Computed values

Formula & Symmetry & experiment & Method & Enthalpy of formation [eV per atom] \\
\hline
Mn$_{3}$Cr$_{2}$Se$_{6}$ & R-3, no. 148 & - & DFT (r2SCAN) & -0.85 \\
KOs2O5(OH) & C2 & - & r2SCAN+rVV10 & -1.28 \\
ZrI$_{2}$ & P-1, no. 2 & ZrI2 (phase not stated): formation enthalpy -259 kJ/mol, or -0.895 eV/atom (298 K) & r2SCAN+D3 & -1.01 \\
TcCl4 & Cmce & - & r2SCAN+rVV10 & -0.98 \\
Pb2SnIF5 & Cm & - & optB86b-vdW & -2.14 \\
Cs2CuMnCl6 & I4/mmm & - & DFT-PBE & -1.38 \\
MgFe$_{2}$CrO$_{6}$ & Pna2$_{1}$, no. 33 & - & DFT (r2SCAN) & -2.05 \\
ScRh$_{2}$Cu & Fm-3m, no. 225 & - & DFT (r2SCAN) & -0.51 \\